Task: estimate the DFT (PBEsol) result for CoAl₅ (I4/mcm, tetragonal).
Answer: elastic constant C33 228.0 GPa, elastic constant C44 39.62 GPa, Poisson's ratio (Hill) 0.293, polycrystalline longitudinal sound velocity 7.087 km s⁻¹, transverse wave speed cT in a polycrystalline solid 3.837 km s⁻¹ and θD^el 514.1 K

Task: estimate the DFT (PBEsol) result for SrRhIrGe2 (I-4m2).
Answer: elastic constant C33 134.0 GPa, elastic constant C44 67.54 GPa, intraband plasma frequency ωp (isotropic average) 3.959 eV, intraband plasma frequency ωp (E ∥ ab) 3.372 eV, intraband plasma energy for polarisation parallel to the c axis 4.928 eV and directionally averaged resistivity–mean free path product 21.30 10⁻¹⁶ Ω m²

Task: estimate the DFT (PBEsol) result for Lu₂RhNi₃ (R-3m, rhombohedral).
Answer: elastic constant C33 244.3 GPa, elastic constant C44 58.80 GPa, Poisson's ratio (Hill) 0.331, polycrystalline longitudinal sound velocity 4.467 km s⁻¹, transverse wave speed cT in a polycrystalline solid 2.247 km s⁻¹ and θD^el 305.8 K

Task: estimate the DFT (PBEsol) result for CdAgCl₃ (P-31m, trigonal).
Answer: elastic constant C33 22.07 GPa, elastic constant C44 1.80 GPa and Poisson's ratio (Hill) 0.387

Task: estimate the hybrid DFT (HSE06) result for ordered LuTe₀.₅S₀.₅ (R3m, rhombohedral).
Answer: elastic constant C33 149.4 GPa, elastic constant C44 68.86 GPa, Poisson's ratio (Hill) 0.243, polycrystalline longitudinal sound velocity 4.117 km s⁻¹, transverse wave speed cT in a polycrystalline solid 2.400 km s⁻¹ and θD^el 278.1 K

Task: estimate the DFT (PBEsol) result for CaRhAl₅ (P4/mmm, tetragonal).
Answer: elastic constant C33 162.0 GPa, elastic constant C44 71.76 GPa, Poisson's ratio (Hill) 0.202, polycrystalline longitudinal sound velocity 6.851 km s⁻¹, transverse wave speed cT in a polycrystalline solid 4.189 km s⁻¹ and θD^el 526.6 K

Q: What does hybrid DFT (HSE06) give for ZrTi₂Ru₃ (P4/mmm, tetragonal)?
A: The elastic constant C33 is 455.9 GPa, the elastic constant C44 is 90.76 GPa, the Poisson's ratio (Hill) is 0.278, the polycrystalline longitudinal sound velocity is 6.550 km s⁻¹, the transverse wave speed cT in a polycrystalline solid is 3.631 km s⁻¹ and the θD^el is 486.0 K.

Task: estimate the rVV10 result for Nb3S5Se (P3m1).
Answer: elastic constant C33 53.06 GPa, elastic constant C44 8.97 GPa and Poisson's ratio (Hill) 0.287

Q: What does DFT (PBEsol) give for ordered Mg₀.₅Zn₀.₅Ga₃ (P4/mmm, tetragonal)?
A: The elastic constant C33 is 78.04 GPa, the elastic constant C44 is 1.25 GPa and the Poisson's ratio (Hill) is 0.454.

Task: estimate the DFT (PBEsol) result for Y3Ru2Zn (P4/mmm).
Answer: elastic constant C33 130.6 GPa, elastic constant C44 38.80 GPa, intraband plasma frequency ωp (isotropic average) 4.978 eV, intraband plasma frequency ωp (E ∥ ab) 5.261 eV, intraband plasma energy for polarisation parallel to the c axis 4.357 eV and directionally averaged resistivity–mean free path product 11.30 10⁻¹⁶ Ω m²

Task: estimate the DFT (r2SCAN) result for InGaAl2P4 (P-4m2).
Answer: elastic constant C33 128.4 GPa, elastic constant C44 60.67 GPa, Poisson's ratio (Hill) 0.262, Vickers hardness HV from an empirical formula 7.220 GPa, polycrystalline longitudinal sound velocity 6.529 km s⁻¹ and transverse wave speed cT in a polycrystalline solid 3.707 km s⁻¹

Task: estimate the optB88-vdW result for Ba₂HFI₂ (P-4m2, tetragonal).
Answer: elastic constant C33 39.55 GPa, elastic constant C44 20.96 GPa, Poisson's ratio (Hill) 0.277, polycrystalline longitudinal sound velocity 3.323 km s⁻¹, transverse wave speed cT in a polycrystalline solid 1.847 km s⁻¹ and θD^el 199.6 K

Q: What does DFT (r2SCAN) give for delafossite copper(I) gallium oxide?
A: The elastic constant C33 is 509.5 GPa, the elastic constant C44 is 31.17 GPa, the Poisson's ratio (Hill) is 0.334, the polycrystalline longitudinal sound velocity is 6.465 km s⁻¹, the transverse wave speed cT in a polycrystalline solid is 3.231 km s⁻¹ and the θD^el is 485.6 K.

Task: estimate the DFT (PBEsol) result for TiCrRu₆ (P4/mmm, tetragonal).
Answer: elastic constant C33 433.6 GPa, elastic constant C44 198.1 GPa, maximum phonon frequency at Γ (simulation cell) 244.8 cm-1, Poisson's ratio (Hill) 0.284, polycrystalline longitudinal sound velocity 6.653 km s⁻¹ and transverse wave speed cT in a polycrystalline solid 3.652 km s⁻¹

Q: What does DFT (PBEsol) give for Ba₂IrZnN (P4/mmm, tetragonal)?
A: The elastic constant C33 is 316.4 GPa, the elastic constant C44 is 22.95 GPa, the Poisson's ratio (Hill) is 0.298, the polycrystalline longitudinal sound velocity is 3.803 km s⁻¹, the transverse wave speed cT in a polycrystalline solid is 2.041 km s⁻¹ and the θD^el is 234.0 K.

Task: estimate the DFT (PBEsol) result for ZrTiNSe (P-6m2, hexagonal).
Answer: elastic constant C33 315.0 GPa, elastic constant C44 125.1 GPa, Poisson's ratio (Hill) 0.246, polycrystalline longitudinal sound velocity 6.789 km s⁻¹, transverse wave speed cT in a polycrystalline solid 3.942 km s⁻¹ and θD^el 538.8 K

Q: What does hybrid DFT (HSE06) give for osmium disilicide (OsSi₂) (P4/mmm, tetragonal)?
A: The elastic constant C33 is 488.2 GPa, the elastic constant C44 is 79.49 GPa, the Poisson's ratio (Hill) is 0.273, the polycrystalline longitudinal sound velocity is 6.203 km s⁻¹, the transverse wave speed cT in a polycrystalline solid is 3.465 km s⁻¹ and the θD^el is 471.2 K.

Task: estimate the rVV10 result for ZrPt₂SSe₅ (P3m1, trigonal).
Answer: elastic constant C33 42.43 GPa, elastic constant C44 19.27 GPa and Poisson's ratio (Hill) 0.244

Task: estimate the hybrid DFT (HSE06) result for BaCaHg₂Al₂ (P-3m1, trigonal).
Answer: elastic constant C33 61.99 GPa, elastic constant C44 24.03 GPa, Poisson's ratio (Hill) 0.204, polycrystalline longitudinal sound velocity 3.660 km s⁻¹, transverse wave speed cT in a polycrystalline solid 2.233 km s⁻¹ and θD^el 244.3 K

Q: What does DFT (PBEsol) give for Na₂SrPbCl₆ (R3, rhombohedral)?
A: The elastic constant C33 is 26.30 GPa, the elastic constant C44 is 10.27 GPa, the Poisson's ratio (Hill) is 0.340, the polycrystalline longitudinal sound velocity is 3.163 km s⁻¹, the transverse wave speed cT in a polycrystalline solid is 1.559 km s⁻¹ and the θD^el is 171.2 K.

Task: estimate the DFT (PBEsol) result for RuCu3Al4 (P4/mmm).
Answer: elastic constant C33 223.5 GPa, elastic constant C44 103.7 GPa, Poisson's ratio (Hill) 0.305, polycrystalline longitudinal sound velocity 6.129 km s⁻¹, transverse wave speed cT in a polycrystalline solid 3.249 km s⁻¹ and θD^el 459.9 K

Q: What does DFT (PBEsol) give for barium indium oxide (Ba₂In₂O₅) (P4/mmm, tetragonal)?
A: The elastic constant C33 is 128.9 GPa, the elastic constant C44 is 36.92 GPa and the Poisson's ratio (Hill) is 0.374.

Q: What does DFT (PBEsol) give for YNiZnSi₂ (I-4m2, tetragonal)?
A: The elastic constant C33 is 234.1 GPa, the elastic constant C44 is 94.52 GPa, the Poisson's ratio (Hill) is 0.244, the polycrystalline longitudinal sound velocity is 6.342 km s⁻¹, the transverse wave speed cT in a polycrystalline solid is 3.690 km s⁻¹ and the θD^el is 490.5 K.

Task: estimate the hybrid DFT (HSE06) result for Ti2In (P63/mmc).
Answer: elastic constant C33 262.9 GPa, elastic constant C44 59.38 GPa, Poisson's ratio (Hill) 0.268, polycrystalline longitudinal sound velocity 5.675 km s⁻¹, transverse wave speed cT in a polycrystalline solid 3.196 km s⁻¹ and θD^el 402.0 K

Q: What does hybrid DFT (HSE06) give for PtCuAl₂ (P-6m2, hexagonal)?
A: The elastic constant C33 is 263.2 GPa, the elastic constant C44 is 63.10 GPa, the Poisson's ratio (Hill) is 0.332, the polycrystalline longitudinal sound velocity is 4.775 km s⁻¹, the transverse wave speed cT in a polycrystalline solid is 2.393 km s⁻¹ and the θD^el is 327.7 K.

Q: What does DFT (PBEsol) give for ZrV₅W₂ (I4/mmm, tetragonal)?
A: The elastic constant C33 is 301.8 GPa, the elastic constant C44 is 25.40 GPa, the Poisson's ratio (Hill) is 0.404, the polycrystalline longitudinal sound velocity is 5.045 km s⁻¹, the transverse wave speed cT in a polycrystalline solid is 2.029 km s⁻¹ and the θD^el is 280.3 K.

Q: What does WC give for Ca₂TeCl₂ (P-3m1, trigonal)?
A: The elastic constant C33 is 38.11 GPa, the elastic constant C44 is 30.53 GPa, the Poisson's ratio (Hill) is 0.316, the polycrystalline longitudinal sound velocity is 4.213 km s⁻¹, the transverse wave speed cT in a polycrystalline solid is 2.185 km s⁻¹ and the θD^el is 242.2 K.

Q: What does DFT (PBEsol) give for VAg₃Cu₂ (P4/mmm, tetragonal) (remark: not the ground state; doubtful)?
A: The elastic constant C33 is 183.3 GPa, the elastic constant C44 is 73.84 GPa, the intraband plasma frequency ωp (isotropic average) is 5.066 eV, the intraband plasma frequency ωp (E ∥ ab) is 5.441 eV, the intraband plasma energy for polarisation parallel to the c axis is 4.215 eV and the directionally averaged resistivity–mean free path product is 9.742 10⁻¹⁶ Ω m².

Task: estimate the DFT (PBEsol) result for Sr₄IrAu (P4/mmm, tetragonal).
Answer: elastic constant C33 76.41 GPa, elastic constant C44 6.94 GPa, Poisson's ratio (Hill) 0.327, polycrystalline longitudinal sound velocity 2.944 km s⁻¹, transverse wave speed cT in a polycrystalline solid 1.492 km s⁻¹ and θD^el 155.8 K

Task: estimate the DFT (PBEsol) result for CaCuAl6 (P4/mmm).
Answer: elastic constant C33 131.0 GPa, elastic constant C44 54.67 GPa, Poisson's ratio (Hill) 0.246, polycrystalline longitudinal sound velocity 6.711 km s⁻¹, transverse wave speed cT in a polycrystalline solid 3.895 km s⁻¹ and θD^el 486.1 K

Q: What does hybrid DFT (HSE06) give for BaCa₄Cd (P4/mmm, tetragonal)?
A: The elastic constant C33 is 22.52 GPa, the elastic constant C44 is 13.39 GPa, the Poisson's ratio (Hill) is 0.263, the polycrystalline longitudinal sound velocity is 3.335 km s⁻¹, the transverse wave speed cT in a polycrystalline solid is 1.891 km s⁻¹ and the θD^el is 180.1 K.

Q: What does DFT (PBEsol) give for Li4OI2 (I4/mmm)?
A: The elastic constant C33 is 22.00 GPa, the elastic constant C44 is 15.78 GPa, the Poisson's ratio (Hill) is 0.214, the polycrystalline longitudinal sound velocity is 3.434 km s⁻¹, the transverse wave speed cT in a polycrystalline solid is 2.071 km s⁻¹ and the θD^el is 260.7 K.